{"compound": "Rh-Pt-Sn-Bi compound RhPt2SnBi2", "space_group": "P-3m1", "method": "r²SCAN+rVV10", "mean atomic volume [Å^3/atom]": 21.2}
{"compound": "chantalite (CaAl2SiO4(OH)4)", "method": "r²SCAN", "E_form [eV/atom]": -2.47}
{"compound": "Cu4Si5O12", "space_group": "P-42_1c", "method": "r²SCAN", "net magnetization [μB per atom]": 0.00}
{"compound": "Cs2NaAs (cesium sodium arsenide)", "space_group": "P6_3/mmc", "system": "(0001) surface", "method": "r²SCAN+rVV10", "ionization energy [eV]": 1.66}
{"compound": "Nd2Zn2SbAsO2", "space_group": "P2/m", "method": "HSE", "remark": "4f levels left out", "calculated E_g (direct) [eV]": 1.17}
{"compound": "Cs2Ba3Mo3Re2O20", "space_group": "I-4", "method": "r²SCAN", "calculated E_g (direct) [eV]": 3.68}
{"compound": "Mo2O3 (molybdenum sesquioxide)", "space_group": "Ia-3", "system": "(111) surface", "method": "r²SCAN+U", "remark": "with the H2O split", "cation-site H2O adsorption energy [eV]": -1.33, "adsorption energy difference (CO minus H2O) at a metal or metalloid cation site [eV]": 0.28}
{"compound": "Sr-Ni-Al compound SrNi2Al3", "space_group": "Cmcm", "system": "(110) surface, ISPIN = 1", "method": "r²SCAN", "surface energy [J/m^2]": 1.18}
{"compound": "HfPd6SnH", "space_group": "P4mm", "system": "no spin", "method": "r²SCAN", "E_form [eV/atom]": -0.59}
{"compound": "Ga4Ge3O12", "space_group": "Pnma", "method": "HSE", "E_form [eV/atom]": -1.72}
{"compound": "Ni-Al-Sn compound Ni2AlSn2", "space_group": "P-3m1", "system": "(0001) surface, ISPIN = 1", "method": "GGA-PBEsol", "surface energy [J/m^2]": 0.24}
{"compound": "r-BN", "space_group": "R3m", "method": "G0W0 from r²SCAN", "calculated direct bandgap E_g,dir (G0W0 with SOC) [eV]": 6.99, "calculated energy of the minimum direct gap above E_g in G₀W₀ with SO coupling [eV]": 0.57}
{"compound": "Cd29In2Se24S8", "space_group": "P-42m", "method": "r²SCAN+rVV10", "mean atomic volume [Å^3/atom]": 27.8}
{"compound": "V2W2MoO14 (vanadium tungsten molybdenum oxide)", "space_group": "Pmmn", "method": "r²SCAN+rVV10", "E_form [eV/atom]": -2.31}
{"compound": "Be2SnSiN4", "space_group": "I-4", "method": "r²SCAN", "mean atomic volume [Å^3/atom]": 9.6}
{"compound": "Sr5CaCu12Si6Se24", "space_group": "C2", "system": "(041) surface", "method": "r²SCAN", "remark": "may be polar", "surface energy [J/m^2]": 0.38}
{"compound": "hexagonal zinc(II) sulfide", "method": "r²SCAN+rVV10", "net magnetization [μB per atom]": 0.00}
{"compound": "Hf9ZrInGa3C6Sb", "space_group": "P3m1", "method": "GGA-PBEsol", "compression modulus [GPa]": 145}
{"compound": "Ti-Ir-Ga compound Ti2Ir3Ga", "space_group": "C2/m", "system": "(310) surface", "method": "GGA-PBEsol", "E_vac − E_F [eV]": 4.65}
{"compound": "ZrTaSi2PS", "space_group": "P4/nmm", "method": "r²SCAN", "flatness of the Wulff construction": 2.58, "area fraction of the dominant facet family in the Wulff shape [%]": 53, "weighted surface energy of the Wulff shape [J/m^2]": 1.00, "E_form (5 nm NP) [eV/atom]": -0.789, "Wulff shape sphericity Ψ": 0.79}
{"compound": "Ag-Zn compound Ag13Zn2", "space_group": "P-1", "system": "(-111) surface", "method": "r²SCAN", "surface energy [J/m^2]": 1.00}
{"compound": "SrBe2As2 (strontium beryllium arsenide)", "space_group": "P-3m1", "method": "r²SCAN", "shear modulus G [GPa]": 49, "Young's modulus E [GPa]": 119}
{"compound": "SnSi35C36", "space_group": "P3m1", "system": "(10-10) surface, against: water", "method": "HSE06, as a correction to r²SCAN+rVV10", "ionization energy I from DFT-HSE06 [eV]": 6.05, "electron affinity χ calculated with HSE06 [eV]": 2.93}
{"compound": "Ta5S2", "space_group": "I4/mmm", "method": "r²SCAN+rVV10", "shear modulus G [GPa]": 64, "Young's modulus E [GPa]": 161}